Relaxed structures from a DFT study of Sn on Ga's site next to a vacancy of N in GaN (P63mc)

They can include metastable forms and reference structures, such as a clean host or a free molecule. Learned potentials proposed many of the starting structures, and made any amorphous part.

A periodic cell (Ga149N149Sn, charge +2), relaxed in HSE06:
299
Lattice="15.9242 0 0 -7.9621 13.7908 0 0 0 15.534" pbc="T T T"
Ga 0.002 1.831 0.004
Ga 3.181 1.831 0.004
Ga -1.639 4.584 0.009
Ga 4.823 4.584 0.009
Ga 7.973 4.592 0
Ga 11.134 4.592 0
Ga -3.226 7.364 0.005
Ga 6.409 7.364 0.005
Ga 9.554 7.359 -0.001
Ga -4.784 10.12 -0.001
Ga -1.615 10.135 0.005
Ga 1.591 10.123 0.019
Ga 4.798 10.135 0.005
Ga 7.967 10.12 -0.001
Ga 0.001 12.873 0
Ga 3.182 12.873 0
Ga -0.173 7.44 0.079
Ga 3.356 7.439 0.078
N 0.001 1.849 1.949
N 3.182 1.849 1.949
N 6.369 1.84 1.949
N 9.554 1.839 1.949
N 12.738 1.84 1.949
N 9.554 7.358 1.949
N -4.778 10.116 1.949
N 7.961 10.116 1.949
N -6.371 12.877 1.948
N -3.187 12.875 1.948
N 6.37 12.875 1.948
N -1.595 4.599 1.952
N 1.591 4.625 1.986
N 4.778 4.599 1.952
N 7.962 4.599 1.95
N 11.145 4.599 1.95
N -3.185 7.356 1.952
N -0.002 7.357 1.97
N 3.184 7.357 1.971
N 6.367 7.356 1.952
N -1.592 10.113 1.951
N 1.591 10.113 1.961
N 4.775 10.113 1.951
N -0.001 12.871 1.951
N 3.184 12.871 1.951
Ga 1.591 0.92 2.591
Ga 4.779 0.92 2.588
Ga 7.963 0.92 2.589
Ga 11.144 0.92 2.589
Ga 14.328 0.92 2.588
Ga -0.016 3.672 2.602
Ga 3.199 3.672 2.602
Ga 6.379 3.672 2.593
Ga 9.554 3.675 2.59
Ga 12.728 3.672 2.593
Ga -1.617 6.425 2.615
Ga 4.799 6.425 2.615
Ga 7.968 6.434 2.592
Ga 11.139 6.434 2.592
Ga 1.591 6.458 2.648
Ga -3.191 9.199 2.594
Ga -0.004 9.221 2.616
Ga 3.187 9.221 2.616
Ga 6.374 9.199 2.594
Ga 9.554 9.197 2.59
Ga -4.78 11.955 2.588
Ga -1.596 11.96 2.591
Ga 1.591 11.964 2.595
Ga 4.779 11.96 2.591
Ga 7.962 11.955 2.588
N 1.591 0.922 4.539
N 4.775 0.922 4.538
N 7.961 0.92 4.539
N 11.146 0.92 4.539
N 14.332 0.922 4.538
N 0.001 3.683 4.545
N 3.182 3.683 4.545
N 6.369 3.679 4.541
N 9.554 3.678 4.539
N 12.739 3.679 4.541
N 7.961 6.437 4.54
N 11.146 6.437 4.54
N -3.186 9.195 4.542
N 6.369 9.195 4.542
N 9.554 9.195 4.539
N -4.778 11.954 4.538
N -1.594 11.953 4.54
N 1.591 11.952 4.543
N 4.777 11.953 4.54
N 7.961 11.954 4.538
N -1.593 6.438 4.553
N 1.591 6.447 4.57
N 4.775 6.438 4.553
N -0.002 9.196 4.554
N 3.185 9.196 4.554
Ga -0.001 1.836 5.178
Ga 3.184 1.836 5.178
Ga 6.37 1.837 5.177
Ga 9.554 1.839 5.176
Ga 12.737 1.837 5.177
Ga -1.599 4.594 5.185
Ga 1.591 4.596 5.191
Ga 4.782 4.594 5.185
Ga 7.964 4.597 5.178
Ga 11.143 4.597 5.178
Ga -3.194 7.36 5.183
Ga -0.009 7.362 5.2
Ga 3.191 7.362 5.2
Ga 6.377 7.36 5.183
Ga 9.554 7.358 5.178
Ga -4.781 10.117 5.177
Ga -1.601 10.12 5.184
Ga 1.591 10.122 5.189
Ga 4.784 10.12 5.184
Ga 7.964 10.117 5.177
Ga -6.371 12.871 5.176
Ga -3.188 12.873 5.176
Ga -0.002 12.874 5.179
Ga 3.185 12.874 5.179
Ga 6.371 12.873 5.176
N -0.001 1.838 7.128
N 3.184 1.838 7.128
N 6.369 1.838 7.128
N 9.554 1.838 7.128
N 12.738 1.838 7.128
N -1.595 4.597 7.134
N 1.591 4.598 7.144
N 4.778 4.596 7.134
N 7.962 4.598 7.129
N 11.145 4.598 7.129
N -3.188 7.357 7.132
N -0.002 7.356 7.15
N 3.185 7.356 7.15
N 6.371 7.357 7.132
N 9.554 7.356 7.129
N -4.779 10.114 7.129
N -1.595 10.114 7.134
N 1.591 10.114 7.138
N 4.778 10.114 7.134
N 7.961 10.114 7.129
N -6.371 12.871 7.127
N -3.186 12.871 7.128
N -0.001 12.871 7.13
N 3.184 12.871 7.13
N 6.369 12.871 7.128
Ga 1.591 0.916 7.761
Ga 4.779 0.917 7.761
Ga 7.962 0.919 7.763
Ga 11.145 0.919 7.763
Ga 14.328 0.917 7.761
Ga -0.008 3.671 7.76
Ga 3.191 3.671 7.759
Ga 6.375 3.674 7.762
Ga 9.554 3.676 7.762
Ga 12.732 3.674 7.762
Ga -1.604 6.434 7.763
Ga 1.591 6.436 7.771
Ga 4.787 6.434 7.763
Ga 7.965 6.435 7.764
Ga 11.142 6.435 7.764
Ga -3.19 9.197 7.766
Ga -0.004 9.203 7.766
Ga 3.187 9.203 7.766
Ga 6.373 9.197 7.766
Ga 9.554 9.195 7.764
Ga -4.779 11.953 7.763
Ga -1.595 11.956 7.765
Ga 1.591 11.958 7.767
Ga 4.777 11.955 7.765
Ga 7.962 11.953 7.763
N 1.591 0.917 9.715
N 4.78 0.916 9.715
N 7.962 0.917 9.717
N 11.145 0.917 9.717
N 14.327 0.916 9.715
N -0.009 3.67 9.718
N 3.192 3.67 9.718
N 6.373 3.674 9.716
N 9.554 3.675 9.715
N 12.734 3.674 9.716
N -1.602 6.434 9.72
N 4.785 6.434 9.72
N 7.963 6.434 9.718
N 11.144 6.434 9.718
N -3.187 9.194 9.721
N -0.002 9.199 9.724
N 3.185 9.199 9.724
N 6.37 9.194 9.721
N 9.554 9.194 9.718
N -4.778 11.952 9.717
N -1.593 11.952 9.72
N 1.591 11.951 9.721
N 4.776 11.952 9.72
N 7.961 11.952 9.717
N 1.591 6.432 9.751
Ga -0.005 1.823 10.343
Ga 3.188 1.823 10.343
Ga 6.372 1.834 10.349
Ga 9.554 1.837 10.35
Ga 12.735 1.834 10.349
Ga -1.606 4.592 10.341
Ga 1.592 4.563 10.307
Ga 4.789 4.592 10.341
Ga 7.966 4.595 10.348
Ga 11.141 4.595 10.348
Ga -0.026 7.366 10.315
Ga 3.209 7.366 10.315
Ga 9.554 7.357 10.349
Ga -6.371 12.867 10.35
Ga -3.198 7.358 10.35
Ga 6.381 7.358 10.35
Ga -4.781 10.115 10.351
Ga -1.601 10.119 10.352
Ga 1.591 10.12 10.351
Ga 4.784 10.119 10.352
Ga 7.964 10.115 10.351
Ga -3.186 12.869 10.35
Ga -0.001 12.873 10.352
Ga 3.184 12.873 10.352
Ga 6.369 12.869 10.35
N -0.003 1.83 12.3
N 3.186 1.83 12.3
N 6.37 1.835 12.305
N 9.554 1.836 12.305
N 12.737 1.835 12.305
N -1.604 4.597 12.3
N 1.592 4.568 12.309
N 4.787 4.597 12.299
N 7.964 4.597 12.303
N 11.143 4.597 12.303
N -3.187 7.355 12.309
N -0.012 7.354 12.315
N 3.195 7.354 12.315
N 6.37 7.355 12.309
N 9.554 7.357 12.305
N -4.778 10.113 12.307
N -1.592 10.108 12.312
N 1.591 10.107 12.312
N 4.775 10.108 12.312
N 7.961 10.113 12.307
N -6.371 12.871 12.305
N -3.185 12.868 12.306
N 0 12.867 12.307
N 3.183 12.867 12.307
N 6.368 12.868 12.306
Ga 1.592 6.426 12.647
Ga 1.592 0.913 12.937
Ga 4.783 0.912 12.939
Ga 7.964 0.917 12.939
Ga 11.143 0.917 12.939
Ga 14.324 0.912 12.939
Ga -0.036 3.653 12.908
Ga 3.22 3.653 12.908
Ga 6.384 3.669 12.935
Ga 9.554 3.673 12.938
Ga 12.723 3.669 12.935
Ga -1.616 6.425 12.931
Ga 4.799 6.425 12.931
Ga 7.968 6.433 12.936
Ga 11.139 6.433 12.936
Ga -3.192 9.196 12.94
Ga -0.002 9.207 12.934
Ga 3.185 9.207 12.934
Ga 6.375 9.196 12.94
Ga 9.554 9.195 12.94
Ga -4.779 11.952 12.94
Ga -1.593 11.955 12.938
Ga 1.591 11.957 12.941
Ga 4.776 11.955 12.938
Ga 7.962 11.952 12.94
N 1.592 0.93 14.892
N 4.774 0.927 14.894
N 7.963 0.915 14.893
N 11.144 0.915 14.893
N 14.333 0.927 14.894
N -0.035 3.687 14.873
N 3.218 3.687 14.873
N 6.383 3.673 14.89
N 9.554 3.672 14.892
N 12.724 3.673 14.89
N -1.604 6.427 14.893
N 4.787 6.427 14.893
N 7.967 6.431 14.892
N 11.141 6.431 14.892
N -3.185 9.193 14.897
N 0.01 9.18 14.896
N 3.172 9.18 14.896
N 6.368 9.193 14.897
N 9.554 9.195 14.894
N 1.591 11.941 14.897
N -4.778 11.956 14.894
N -1.591 11.954 14.893
N 4.774 11.953 14.893
N 7.961 11.956 14.894
Sn 1.592 4.865 15.437
Ga 6.375 1.832 15.532
Ga 9.554 1.835 15.532
Ga 12.732 1.832 15.532
Ga -6.371 12.873 15.531
Ga -3.189 12.876 15.532
Ga 6.372 12.876 15.532

A periodic cell (Ga149N149Sn, charge +1, net moment 1 μB), relaxed in HSE06:
299
Lattice="15.9242 0 0 -7.9621 13.7908 0 0 0 15.534" pbc="T T T"
Ga -0.001 1.84 0.003
Ga 3.183 1.841 0.006
Ga 6.37 1.839 0.002
Ga -1.593 4.596 0.003
Ga 1.591 4.597 0.001
Ga 0 7.353 0.006
Ga -1.591 10.113 0.008
Ga 1.593 10.114 0.002
Ga -3.185 12.873 0.008
Ga 0.003 12.874 0.006
N 7.955 4.585 1.943
N 11.145 4.591 1.948
N 9.545 7.33 1.93
N 6.36 7.35 1.938
N 4.763 10.114 1.943
N 7.935 10.118 1.93
N 6.363 12.873 1.948
N -0.001 1.837 1.957
N 3.18 1.835 1.96
N 6.365 1.832 1.955
N 9.552 1.836 1.952
N 12.737 1.838 1.951
N -1.595 4.598 1.957
N 1.589 4.595 1.955
N 4.772 4.593 1.951
N -3.189 7.354 1.956
N -0.006 7.354 1.96
N 3.178 7.353 1.951
N -4.794 10.104 1.959
N -1.602 10.11 1.965
N 1.584 10.113 1.955
N -6.373 12.869 1.956
N -3.193 12.865 1.965
N -0.004 12.87 1.958
N 3.181 12.871 1.952
Ga 9.513 9.171 2.516
Ga 1.589 0.918 2.594
Ga 4.773 0.917 2.591
Ga 7.96 0.918 2.589
Ga 11.145 0.919 2.586
Ga 14.328 0.92 2.586
Ga -0.002 3.677 2.59
Ga 3.18 3.676 2.589
Ga 6.363 3.671 2.584
Ga 9.55 3.673 2.582
Ga 12.738 3.674 2.586
Ga -1.596 6.434 2.594
Ga 1.588 6.433 2.589
Ga 4.768 6.431 2.581
Ga 7.945 6.421 2.567
Ga 11.145 6.426 2.574
Ga -3.193 9.189 2.578
Ga -0.004 9.191 2.591
Ga 3.175 9.192 2.584
Ga 6.348 9.187 2.567
Ga -4.786 11.948 2.578
Ga -1.593 11.952 2.592
Ga 1.59 11.952 2.589
Ga 4.771 11.951 2.582
Ga 7.953 11.956 2.574
N 4.769 0.905 4.547
N 7.96 0.918 4.543
N 11.146 0.919 4.54
N 14.33 0.921 4.539
N -0.004 3.676 4.546
N 3.178 3.671 4.544
N 6.359 3.666 4.538
N 9.551 3.676 4.538
N 12.739 3.676 4.539
N 1.583 6.434 4.544
N 4.765 6.429 4.536
N 7.935 6.411 4.521
N 11.149 6.43 4.531
N 9.466 9.143 4.463
N -0.017 9.195 4.547
N 3.169 9.191 4.538
N 6.335 9.183 4.521
N -1.596 11.951 4.547
N 1.589 11.952 4.543
N 4.774 11.951 4.538
N 7.957 11.957 4.531
N 1.592 0.904 4.553
N -1.606 6.443 4.553
N -3.217 9.201 4.565
N -4.787 11.921 4.565
Ga -4.871 10.06 5.033
Ga 9.531 7.303 5.121
Ga 7.905 10.119 5.121
Ga -0.002 1.836 5.177
Ga 3.182 1.835 5.18
Ga 6.366 1.831 5.176
Ga 9.554 1.837 5.175
Ga 12.738 1.839 5.174
Ga -1.596 4.598 5.177
Ga 1.589 4.595 5.178
Ga 4.771 4.591 5.174
Ga 7.951 4.58 5.171
Ga 11.147 4.587 5.17
Ga 6.355 7.347 5.164
Ga -3.197 7.358 5.189
Ga -0.005 7.356 5.18
Ga 3.176 7.353 5.174
Ga -1.601 10.119 5.179
Ga 1.583 10.114 5.176
Ga 4.756 10.113 5.171
Ga -6.374 12.86 5.189
Ga -3.184 12.862 5.179
Ga 0.002 12.873 5.179
Ga 3.183 12.873 5.175
Ga 6.361 12.877 5.17
N 0.01 1.831 7.133
N 3.189 1.836 7.135
N 6.378 1.843 7.13
N 9.561 1.843 7.128
N 12.744 1.842 7.128
N -1.595 4.61 7.133
N 1.592 4.597 7.131
N 4.777 4.596 7.128
N 7.963 4.595 7.125
N 11.158 4.593 7.124
N 9.561 7.294 7.089
N -0.001 7.361 7.135
N 3.183 7.356 7.128
N 6.369 7.355 7.119
N -1.566 10.133 7.133
N 1.6 10.119 7.13
N 4.776 10.115 7.125
N 7.912 10.15 7.089
N -3.155 12.885 7.133
N 0.013 12.879 7.133
N 3.192 12.875 7.128
N 6.372 12.884 7.124
N -3.201 7.417 7.151
N -6.324 12.827 7.151
Sn 9.781 9.325 7.553
Ga 1.604 0.917 7.775
Ga 4.79 0.943 7.775
Ga 7.972 0.927 7.769
Ga 11.152 0.923 7.766
Ga 14.332 0.927 7.768
Ga 0.003 3.679 7.767
Ga 3.184 3.68 7.768
Ga 6.37 3.681 7.766
Ga 9.558 3.679 7.763
Ga 12.746 3.674 7.768
Ga -1.589 6.448 7.775
Ga 1.594 6.435 7.768
Ga 4.773 6.434 7.762
Ga 7.948 6.428 7.763
Ga 11.166 6.413 7.769
Ga 0.027 9.193 7.775
Ga 3.188 9.194 7.766
Ga 6.356 9.186 7.763
Ga -1.566 11.968 7.783
Ga 1.603 11.957 7.769
Ga 4.78 11.955 7.763
Ga 7.952 11.98 7.769
Ga -3.1 9.244 7.859
Ga -4.692 12.001 7.859
N 1.597 0.922 9.723
N 4.786 0.927 9.726
N 7.968 0.925 9.721
N 11.152 0.923 9.718
N 14.336 0.923 9.719
N 0.003 3.68 9.718
N 3.188 3.679 9.72
N 6.375 3.685 9.717
N 9.56 3.683 9.715
N 12.744 3.68 9.719
N -1.588 6.439 9.723
N 1.595 6.438 9.72
N 4.782 6.439 9.714
N 7.971 6.446 9.71
N 11.157 6.439 9.715
N 0.011 9.198 9.726
N 3.193 9.195 9.717
N 6.383 9.197 9.71
N 9.601 9.221 9.683
N -1.581 11.959 9.733
N 1.6 11.955 9.721
N 4.784 11.954 9.715
N 7.97 11.96 9.715
N -3.156 9.195 9.783
N -4.762 11.977 9.783
Ga 9.566 7.36 10.338
Ga 7.972 10.121 10.338
Ga 0.002 1.844 10.358
Ga 3.19 1.844 10.363
Ga 6.38 1.849 10.361
Ga 9.561 1.843 10.355
Ga 12.743 1.841 10.357
Ga -1.587 4.597 10.358
Ga 1.596 4.599 10.358
Ga 4.78 4.6 10.355
Ga 7.968 4.602 10.352
Ga 11.151 4.595 10.357
Ga -3.174 7.342 10.379
Ga 0.007 7.357 10.363
Ga 3.189 7.357 10.355
Ga 6.372 7.357 10.35
Ga -4.745 10.132 10.397
Ga -1.558 10.129 10.393
Ga 1.606 10.118 10.361
Ga 4.784 10.117 10.352
Ga -6.376 12.887 10.379
Ga -3.154 12.894 10.392
Ga 0.016 12.881 10.364
Ga 3.192 12.876 10.355
Ga 6.369 12.877 10.357
N 0.003 1.841 12.309
N 3.188 1.84 12.314
N 6.374 1.842 12.312
N 9.558 1.841 12.307
N 12.742 1.841 12.308
N -1.589 4.599 12.309
N 1.594 4.598 12.31
N 4.779 4.598 12.306
N 7.966 4.6 12.302
N 11.15 4.599 12.306
N -3.18 7.355 12.322
N 0.002 7.358 12.314
N 3.186 7.356 12.306
N 6.371 7.356 12.299
N 9.559 7.364 12.291
N -4.77 10.118 12.331
N -1.582 10.12 12.333
N 1.597 10.116 12.312
N 4.781 10.115 12.302
N 7.972 10.114 12.291
N -6.368 12.876 12.322
N -3.174 12.878 12.333
N 0.006 12.875 12.315
N 3.189 12.874 12.307
N 6.373 12.873 12.306
Ga 7.967 0.924 12.948
Ga 11.15 0.921 12.944
Ga 14.334 0.922 12.945
Ga 0.002 3.679 12.948
Ga 3.186 3.681 12.947
Ga 6.372 3.682 12.943
Ga 9.557 3.679 12.942
Ga 12.743 3.679 12.945
Ga 1.595 6.436 12.947
Ga 4.778 6.436 12.94
Ga 7.964 6.438 12.931
Ga 11.148 6.435 12.942
Ga 3.189 9.194 12.943
Ga 6.372 9.195 12.931
Ga 9.556 9.195 12.947
Ga 1.598 11.954 12.948
Ga 4.779 11.954 12.942
Ga 7.962 11.954 12.942
Ga 1.593 0.927 12.953
Ga 4.782 0.93 12.958
Ga -1.586 6.433 12.953
Ga -3.175 9.193 12.958
Ga 0.011 9.193 12.958
Ga -4.773 11.962 12.958
Ga -1.581 11.959 12.966
N 1.592 0.921 14.904
N 4.776 0.92 14.908
N 7.962 0.92 14.901
N 11.147 0.92 14.897
N 14.332 0.921 14.897
N -0.001 3.677 14.9
N 3.183 3.677 14.899
N 6.367 3.676 14.895
N 9.554 3.677 14.893
N 12.74 3.678 14.897
N -1.592 6.435 14.904
N 1.59 6.435 14.899
N 4.773 6.434 14.892
N 7.958 6.432 14.883
N 11.147 6.433 14.893
N -3.185 9.194 14.909
N -0.001 9.193 14.908
N 3.182 9.193 14.895
N 6.364 9.193 14.883
N 9.55 9.192 14.898
N -4.778 11.953 14.909
N -1.592 11.953 14.915
N 1.592 11.952 14.901
N 4.776 11.953 14.893
N 7.96 11.954 14.893
Ga 9.555 1.838 15.532
Ga 12.739 1.839 15.531
Ga 4.775 4.596 15.531
Ga 7.96 4.593 15.524
Ga 11.146 4.593 15.529
Ga 9.55 7.343 15.515
Ga -3.185 7.352 15.532
Ga 3.183 7.354 15.531
Ga 6.365 7.353 15.519
Ga -4.78 10.112 15.53
Ga 4.772 10.114 15.524
Ga 7.949 10.116 15.515
Ga -6.373 12.873 15.532
Ga 3.184 12.872 15.532
Ga 6.365 12.874 15.529

A periodic cell (Ga149N149Sn), relaxed in HSE06:
299
Lattice="15.9242 0 0 -7.9621 13.7908 0 0 0 15.534" pbc="T T T"
Ga -1.594 4.598 0.003
Ga 7.962 4.596 0.002
Ga 11.146 4.593 0.007
Ga -3.185 7.362 0.015
Ga -0.001 7.359 0.009
Ga 3.183 7.358 0.004
Ga 6.367 7.358 0.008
Ga 9.554 7.363 0.015
Ga -1.597 10.117 0.004
Ga 1.59 10.114 0.007
Ga 4.777 10.115 0.007
Ga 7.967 10.116 0.005
Ga 3.184 12.87 -0.001
N -0.008 1.854 1.939
N 3.184 1.854 1.931
N 6.376 1.853 1.939
N 1.589 4.608 1.949
N 4.778 4.607 1.949
N -4.778 10.14 1.944
N -6.391 12.9 1.917
N -3.164 12.898 1.917
N 0.001 12.875 1.948
N 6.366 12.875 1.948
N 9.555 1.84 1.951
N 12.737 1.84 1.951
N -1.599 4.608 1.954
N 7.966 4.604 1.952
N 11.146 4.598 1.957
N -3.189 7.376 1.97
N -0.004 7.365 1.961
N 3.183 7.362 1.957
N 6.369 7.364 1.96
N 9.559 7.375 1.973
N -1.604 10.119 1.961
N 1.587 10.115 1.961
N 4.78 10.115 1.961
N 7.974 10.118 1.963
N 3.184 12.871 1.952
Ga -4.778 12.002 2.517
Ga 1.588 0.941 2.568
Ga 4.78 0.941 2.567
Ga 7.96 0.923 2.583
Ga 11.146 0.919 2.587
Ga 14.333 0.924 2.582
Ga -0.004 3.689 2.584
Ga 3.184 3.69 2.58
Ga 6.371 3.687 2.583
Ga 9.553 3.678 2.589
Ga 12.739 3.678 2.589
Ga -1.598 6.447 2.594
Ga 1.589 6.445 2.591
Ga 4.777 6.444 2.591
Ga 7.963 6.443 2.585
Ga 11.15 6.437 2.588
Ga -3.207 9.22 2.615
Ga -0.012 9.203 2.601
Ga 3.184 9.2 2.595
Ga 6.379 9.202 2.598
Ga 9.577 9.219 2.619
Ga -1.594 11.96 2.581
Ga 1.59 11.955 2.589
Ga 4.777 11.956 2.59
Ga 7.963 11.962 2.578
N -4.777 12.099 4.422
N 7.959 0.92 4.537
N 11.146 0.916 4.54
N 14.333 0.921 4.536
N 1.581 0.969 4.516
N 4.786 0.969 4.515
N -0.007 3.698 4.536
N 3.183 3.702 4.533
N 6.373 3.696 4.535
N 9.553 3.674 4.542
N 12.741 3.673 4.541
N 7.963 6.443 4.534
N 11.153 6.425 4.537
N -1.604 6.452 4.545
N 1.587 6.451 4.544
N 4.78 6.45 4.545
N -1.596 11.956 4.535
N 1.59 11.953 4.543
N 4.779 11.953 4.543
N 7.965 11.96 4.532
N -3.238 9.235 4.584
N -0.024 9.207 4.56
N 3.184 9.203 4.551
N 6.39 9.205 4.556
N 9.609 9.229 4.597
Ga 9.565 7.347 5.15
Ga -6.381 12.924 5.134
Ga -3.171 12.926 5.133
Ga 9.553 1.833 5.175
Ga 12.74 1.833 5.175
Ga -0.008 1.861 5.17
Ga 3.184 1.863 5.16
Ga 6.376 1.859 5.17
Ga -1.6 4.607 5.176
Ga 1.588 4.61 5.174
Ga 4.779 4.609 5.174
Ga 7.966 4.602 5.177
Ga 11.148 4.586 5.175
Ga -3.201 7.374 5.178
Ga -0.01 7.363 5.182
Ga 3.183 7.362 5.18
Ga 6.377 7.362 5.18
Ga -1.631 10.12 5.2
Ga 1.581 10.116 5.181
Ga 4.786 10.115 5.182
Ga 7.993 10.124 5.184
Ga -0.005 12.87 5.175
Ga 3.184 12.867 5.178
Ga 6.373 12.873 5.172
Ga -4.762 10.339 5.252
N -0.006 1.846 7.123
N 6.373 1.842 7.123
N 9.55 1.811 7.128
N 12.743 1.811 7.128
N 3.184 1.859 7.115
N 11.152 4.534 7.128
N -1.59 4.573 7.13
N 1.589 4.605 7.128
N 4.778 4.604 7.128
N 7.953 4.563 7.13
N 9.537 7.198 7.094
N -3.174 7.269 7.127
N -0.007 7.352 7.136
N 3.184 7.358 7.133
N 6.376 7.35 7.136
N 1.569 10.102 7.136
N 4.802 10.101 7.137
N -0.013 12.846 7.128
N -6.396 12.925 7.089
N -3.154 12.926 7.087
N 3.184 12.852 7.131
N 6.378 12.852 7.126
N -1.704 10.076 7.163
N 8.054 10.093 7.152
Ga -4.768 11.923 7.511
Ga 1.595 0.94 7.754
Ga 4.774 0.94 7.754
Ga 7.951 0.901 7.759
Ga 11.146 0.901 7.764
Ga 14.34 0.905 7.76
Ga 9.546 3.646 7.766
Ga 12.749 3.643 7.768
Ga 0.004 3.673 7.765
Ga 3.183 3.69 7.759
Ga 6.361 3.668 7.766
Ga 11.159 6.349 7.769
Ga -1.575 6.398 7.773
Ga 1.591 6.441 7.769
Ga 4.776 6.441 7.769
Ga 7.937 6.388 7.776
Sn 9.893 9.147 7.79
Ga -0.039 9.187 7.773
Ga 3.185 9.194 7.767
Ga 6.41 9.184 7.777
Ga -1.624 11.939 7.758
Ga 1.584 11.943 7.767
Ga 4.783 11.942 7.768
Ga 7.986 11.957 7.757
Ga -3.255 9.056 7.865
N -4.778 11.889 9.588
N 1.597 0.909 9.706
N 4.77 0.909 9.706
N 7.957 0.909 9.713
N 11.146 0.909 9.718
N 14.334 0.91 9.713
N 0.004 3.668 9.719
N 3.183 3.677 9.713
N 6.362 3.667 9.72
N 9.55 3.663 9.721
N 12.742 3.663 9.722
N -1.591 6.419 9.728
N 1.591 6.434 9.722
N 4.777 6.434 9.722
N 7.956 6.417 9.729
N 11.143 6.414 9.728
N -0.001 9.186 9.723
N 3.184 9.191 9.719
N 6.369 9.186 9.726
N -1.595 11.939 9.711
N 1.59 11.945 9.72
N 4.779 11.945 9.72
N 7.962 11.94 9.71
N -3.165 9.164 9.798
N 9.529 9.168 9.868
Ga 0.004 1.826 10.348
Ga 3.184 1.836 10.342
Ga 6.363 1.825 10.348
Ga -6.346 12.843 10.3
Ga -3.209 12.845 10.3
Ga -0.007 12.863 10.349
Ga 9.551 1.824 10.353
Ga 12.741 1.824 10.354
Ga -1.589 4.58 10.361
Ga 1.592 4.594 10.354
Ga 4.775 4.593 10.354
Ga 7.956 4.577 10.362
Ga 11.146 4.573 10.364
Ga -3.185 7.317 10.391
Ga -0.003 7.348 10.363
Ga 6.369 7.348 10.366
Ga 9.547 7.307 10.406
Ga 3.183 7.352 10.358
Ga -4.762 10.109 10.395
Ga -1.579 10.109 10.372
Ga 1.592 10.107 10.355
Ga 4.775 10.107 10.356
Ga 7.938 10.115 10.386
Ga 3.184 12.862 10.355
Ga 6.374 12.865 10.35
N -0.001 1.835 12.3
N 3.184 1.841 12.294
N 6.369 1.834 12.3
N 9.553 1.831 12.306
N 12.738 1.832 12.307
N -1.593 4.591 12.313
N 1.591 4.597 12.307
N 4.776 4.597 12.307
N 7.96 4.59 12.314
N 11.146 4.587 12.316
N -3.188 7.339 12.335
N 9.555 7.334 12.346
N -0.003 7.352 12.316
N 3.183 7.354 12.311
N 6.371 7.352 12.318
N -4.772 10.114 12.334
N -1.588 10.11 12.321
N 1.591 10.108 12.31
N 4.776 10.108 12.31
N 7.951 10.113 12.332
N -6.362 12.861 12.272
N -3.194 12.862 12.27
N -0.002 12.867 12.302
N 3.184 12.865 12.308
N 6.37 12.868 12.303
Ga 1.594 0.913 12.918
Ga 4.774 0.913 12.918
Ga 7.96 0.914 12.939
Ga 11.146 0.913 12.943
Ga 14.332 0.915 12.939
Ga 0.001 3.673 12.942
Ga 3.183 3.677 12.938
Ga 6.365 3.672 12.941
Ga 9.552 3.668 12.948
Ga 12.74 3.668 12.948
Ga 1.591 6.435 12.947
Ga 4.775 6.434 12.947
Ga 3.183 9.193 12.949
Ga 9.55 9.189 12.947
Ga 1.589 11.948 12.943
Ga 4.778 11.948 12.944
Ga -4.777 11.956 12.943
Ga -1.598 11.952 12.932
Ga 7.966 11.955 12.937
Ga -1.59 6.427 12.959
Ga 7.955 6.425 12.965
Ga 11.147 6.42 12.973
Ga -3.179 9.187 12.954
Ga 0.002 9.191 12.955
Ga 6.364 9.192 12.959
N 1.59 0.928 14.872
N 4.778 0.927 14.872
N 7.962 0.919 14.891
N 11.146 0.918 14.896
N 14.33 0.92 14.892
N -0.002 3.683 14.894
N 3.184 3.685 14.89
N 6.369 3.682 14.893
N 9.554 3.676 14.9
N 12.739 3.676 14.9
N -1.594 6.439 14.91
N 1.59 6.441 14.9
N 4.776 6.44 14.9
N 7.961 6.438 14.915
N 11.147 6.435 14.922
N -3.185 9.195 14.904
N -0.002 9.196 14.907
N 3.184 9.197 14.903
N 6.37 9.196 14.91
N 9.555 9.195 14.901
N -4.778 11.962 14.892
N -1.592 11.953 14.885
N 1.591 11.951 14.897
N 4.777 11.951 14.897
N 7.96 11.954 14.889
Ga -0.002 1.843 15.521
Ga 3.184 1.843 15.513
Ga 6.369 1.842 15.521
Ga 9.553 1.836 15.532
Ga 12.739 1.837 15.532
Ga 1.591 4.601 15.531
Ga 4.776 4.6 15.53
Ga -4.778 10.119 15.528
Ga -6.378 12.885 15.511
Ga -3.177 12.884 15.51
Ga -0.002 12.872 15.528
Ga 6.369 12.873 15.529
